Computed values

formula & case & theory & result \\
\hline
the gas-phase silylation RhCl(CO)2 + Si2H6 → Rh(SiH3)(CO)2 + SiH3Cl & - & ωB97X-D3(BJ) & S(TS) − S(separated reactants) at 298 K and 1 bar on the singlet spin surface -162.9 J/(mol K); change in zero-point energy on going from the free reactants to the singlet transition state 4.3 kJ/mol \\
gas-phase SiH4 activation by Rh(acac)(cod) leading to the oxidative addition product RhH(SiH3)(acac)(cod) & acac: acetylacetonate, cod: 1,5-cyclooctadiene & ωB97X-D3(BJ) & S(TS) − S(separated reactants) at 298 K and 1 bar on the singlet spin surface -147.9 J/(mol K); change in zero-point energy on going from the free reactants to the singlet transition state 7.6 kJ/mol \\
gas-phase reaction Si(CH3)3(OCH3) + SiF(OH)(OSiH3)2 → Si(CH3)3(OSiF(OSiH3)2) + CH3OH & second reactant: a molecular model of a silanol beside a fluoride; surface modeled: silica & ωB97X-D3(BJ) & S(TS) − S(separated reactants) at 298 K and 1 bar on the singlet spin surface -225.8 J/(mol K); change in zero-point energy on going from the free reactants to the singlet transition state 7.2 kJ/mol \\
the gas-phase addition WO2Cl2 + Si2H6 → WO(SiH3O)(SiH3)Cl2 & - & ωB97X-D3(BJ) & S(TS) − S(separated reactants) at 298 K and 1 bar on the singlet spin surface -174.0 J/(mol K); change in zero-point energy on going from the free reactants to the singlet transition state 9.1 kJ/mol \\
the gas-phase abstraction WF6 + CH3 → WF5 + CH3F & - & ωB97X-D3(BJ) & doublet TS entropy relative to isolated reactants (T = 298 K, p = 1 bar) -99.3 J/(mol K); zero-point energy of the doublet transition state relative to the separated reactants 9.7 kJ/mol \\
the gas-phase oxidative addition RhCl(CO)2 + CH4 → RhH(CH3)Cl(CO)2 & - & ωB97X-D3(BJ) & S(TS) − S(separated reactants) at 298 K and 1 bar on the singlet spin surface -137.0 J/(mol K); change in zero-point energy on going from the free reactants to the singlet transition state -2.7 kJ/mol \\
TaBr5 + HI → TaBr4I + HBr (gas-phase protonolysis) & - & ωB97X-D3(BJ) & S(TS) − S(separated reactants) at 298 K and 1 bar on the singlet spin surface -146.2 J/(mol K); change in zero-point energy on going from the free reactants to the singlet transition state -3.5 kJ/mol \\
gas-phase abstraction pathway from RhCl(CO)2 + CH3 to Rh(CO)2 + CH3Cl & - & ωB97X-D3(BJ) & doublet TS entropy relative to isolated reactants (T = 298 K, p = 1 bar) -138.5 J/(mol K); zero-point energy of the doublet transition state relative to the separated reactants 11.8 kJ/mol \\